monoclinic B3N2P in Cm, monoclinic, +1.2% uniaxial strain along [010]; DFT (LDA); reciprocal of the direction-averaged inverse hole effective mass 0.529 m₀
monoclinic Cd4SSeTe2 in Pm, monoclinic, at 1 GPa; DFT-PBEsol (remark: without LO-TO splitting); top zone-centre optical mode 267 cm-1
orthorhombic tin monosulfide (SnS) in Pnma, orthorhombic; DFT-PBEsol; lowest optical phonon frequency at Γ (imaginary shown as negative) 39.11 cm-1
tetragonal KCuH2S2 in P-4m2, tetragonal, at 8 GPa; DFT-PBEsol; DOS near EF (about ±0.2 eV) 0.015 states/eV per atom
CrCo2NiB4 in Pm; MACE-MPA-0 (machine-learned potential); bulk modulus K 269 GPa
cubic perovskite YAlO3 in Pm-3m; MS2; reciprocal of the direction-averaged inverse hole effective mass 0.740 m₀
monoclinic CoPt3Ge4 in Pm, monoclinic, -0.8% biaxial strain in the (010) plane; DFT-PBE; DOS near EF (about ±0.2 eV) 0.363 states/eV per atom; elastic strain energy 1.201 meV per atom; half-trace of the in-plane stress tensor (compression negative) -1.469 GPa
rhombohedral SiMoN2 in R-3m, rhombohedral; PET-OMAD-S (machine-learned potential); mean atomic volume 8.8 A^3/atom
cubic GeTiO3 in Pm-3m, cubic; DFT-PBEsol; isotropic shear modulus μ (Hill approximation) 88.78 GPa; VRH-averaged elastic modulus E 231.6 GPa; c11 343.9 GPa; c12 124.4 GPa; c44 77.01 GPa
hexagonal HgZnS2 in P63mc, hexagonal, at 4.5 GPa; HSE06@PBE; calculated electronic band gap 1.50 eV
trigonal In3GaSe3S in P3m1, trigonal, at 2 GPa; PET-OMAD-S+D3(BJ) (machine-learned potential); mean atomic volume 24.4 A^3/atom
trigonal WSnTe4 in P3m1, trigonal; DFT (LDA); mean atomic volume 26.7 A^3/atom
arsenopyrite-type cobalt diantimonide, +3% biaxial strain in the (001) plane; PET-OMat-S (machine-learned potential); elastic strain energy 21.17 meV per atom; half-trace of the in-plane stress tensor (compression negative) 5.306 GPa
orthorhombic BaPbZr2O6 in Amm2, orthorhombic, at 12 GPa; DFT (r2SCAN) (remark: doubtful); shortest center-to-vertex distance in the Pb coordination polyhedron 2.382 Å; distance from Pb to its farthest first-shell neighbor 2.382 Å
MgCd4O5 in Cm, +1% uniaxial strain along [010]; HSE03 (remark: doubtful: it includes the strain energy of another functional's geometry); elastic strain energy 0.028 meV per atom
rhombohedral Ga2AlInO6 in R3, rhombohedral, at 4 GPa; DFT-PBE; calculated smallest valence-to-conduction band gap at the same k-point 2.888 eV
Ti2SeS in P-6m2; r2SCAN+D3(BJ)-ATM; mean atomic volume 15.7 A^3/atom
hexagonal HfSSe in P-6m2, hexagonal; PET-OMat-S (machine-learned potential) (remark: doubtful: it includes the strain energy of another functional's geometry); E_form -1.24 eV per atom
trigonal YSc2N3 in P-3m1, trigonal; RPBE (remark: doubtful: so small a gap may close between the k-points); calculated electronic band gap 0.04 eV
A15 Mo3Ge; DFT-PBE; theoretical density 9.828 g/cm^3; average nearest-neighbor distance 2.552 Å; a 4.957 Å; mean bond length between the Mo site and its 14 nearest neighbours 2.880 Å; vs measured: density = 9.97 g/cm³ (β-W type, X-ray density), a = 4.933 Å (A15)
monoclinic W2As3 in C2/m, monoclinic, -0.8% uniaxial strain along [100]; DFT-PBE; distance from W to its farthest first-shell neighbor 2.886 Å; average lateral strain 0.249 %
tetragonal barium titanate, -3% biaxial strain in the (100) plane; DFT (LDA) (remark: doubtful); reciprocal of the direction-averaged inverse hole effective mass 1.074 m₀; elastic strain energy 26.36 meV per atom; half-trace of the in-plane stress tensor (compression negative) -12.72 GPa
tetragonal Pb2GaNbO6 in P4/mmm, tetragonal, +1% biaxial strain in the (100) plane, other dimensions held; DFT-PBE (remark: doubtful); average electron effective mass 0.41 m₀
Ba2CaTi3O9 in Amm2, +0.75% biaxial strain in the (001) plane; DFT-PBE; mean atomic volume 13.1 A^3/atom
monoclinic TaTi2Ni2Si3 in Pm, monoclinic, on the lattice of HfTi2Ni2Si3; LAK; DOS near EF (about ±0.2 eV) 0.812 states/eV per atom
hexagonal MnFe in P-6m2, hexagonal; DFT (LDA); mean atomic volume 9.8 A^3/atom
monoclinic HfSnSe2Te2 in Pm, monoclinic; r2SCAN+D3(BJ); mean atomic volume 29.5 A^3/atom
monoclinic TaNb2C3 in C2/m, monoclinic; DFT (r2SCAN); mean atomic volume 11.2 A^3/atom
Ga3Al2As2Sb3 in R3m; PET-OMAD-S (machine-learned potential); E_form -0.21 eV per atom
Mg3CdZn4O8 in Pm, +1.5% shear strain between [001] and [010]; DFT-PBEsol; calculated electronic band gap 1.22 eV
Cs2TeSe2 in Cmc21, -0.8% uniaxial strain along [010]; PET-OMAD-S (machine-learned potential); elastic strain energy 0.210 meV per atom; uniaxial stress (tension positive) -0.226 GPa
La2Ti3AuSi4 in P-4m2; SevenNet-0 (machine-learned potential); c44 37.75 GPa